Calculated properties

r2SCAN run on monoclinic CrFeB8 (P2/m, no. 10) (remark: doubtful: it includes the strain energy of another functional's geometry) finished: energy of mixing from FeB4 and CrB4 in the Pnnm structure = -7.075 meV/atom